Task: estimate the r²SCAN result for Na2NiRh2S6 [No. 12].
Answer: nearest-neighbour Ni–S distance 2.29 Å, nearest-neighbour Rh–S distance 2.37 Å and nearest-neighbour Na–S distance 2.84 Å

Task: estimate the r2SCAN+rVV10 result for CsIrTe2 [R3m].
Answer: nearest-neighbour Ir–Te distance 2.70 Å and nearest-neighbour Cs–Te distance 3.69 Å

Task: estimate the r²SCAN result for Zr5Co2 [No. 15].
Answer: nearest-neighbour Zr–Co distance 2.51 Å

Q: What does r²SCAN give for HgBeS2 [No. 31]?
A: The nearest-neighbour Be–S distance is 2.08 Å and the nearest-neighbour Hg–S distance is 2.51 Å.

Task: estimate the r²SCAN result for MgTi2In3 [P4/mmm].
Answer: nearest-neighbour Ti–In distance 2.99 Å and closest Mg–Mg contact distance 3.04 Å

Q: What does r²SCAN give for BaN2 [No. 139]?
A: The closest N–N contact distance is 1.24 Å and the nearest-neighbour Ba–N distance is 2.70 Å.

Q: What does r²SCAN give for CeIr3Si2 [No. 74]?
A: The nearest-neighbour Ir–Si distance is 2.43 Å and the nearest-neighbour Ce–Ir distance is 3.15 Å.

Q: What does r2SCAN+rVV10 give for C6H14Ge3N2O6 [P21212]?
A: The nearest-neighbour N–H distance is 1.02 Å, the nearest-neighbour H–C distance is 1.09 Å and the nearest-neighbour Ge–O distance is 1.73 Å.